Calculated properties

We ran MS2 on NiFeZr4As2 (space group #6) (remark: doubtful: it includes the strain energy of another functional's geometry) and found that its formation energy is -0.8 eV per atom. When NaH3NBr (space group #4) is calculated with PBEsol+D3(BJ) (remark: doubtful: it includes the strain energy of another functional's geometry), the formation energy is -0.9 eV per atom. When Ni4LaCaAs4 (space group #123) is calculated with PBEsol, the formation energy is -0.8 eV per atom. We ran rSCAN on Al2NbV3N2 (space group #156) (remark: doubtful: it includes the strain energy of another functional's geometry) and found that its formation energy is -0.8 eV per atom. When Al4Fe5Cr (space group #123) is calculated with AM05 (remark: doubtful: it includes the strain energy of another functional's geometry), the formation energy is -0.3 eV per atom. When BaB2O3F2 (space group #157) is calculated with LDA (remark: doubtful: it includes the strain energy of another functional's geometry), the formation energy is -3.3 eV per atom. When YLaBa8O10 (space group #75) is calculated with PBEsol, the formation energy is -2.7 eV per atom. We ran PBEsol on Nb2SSi (space group P63/mmc) and found that its formation energy is -0.6 eV per atom.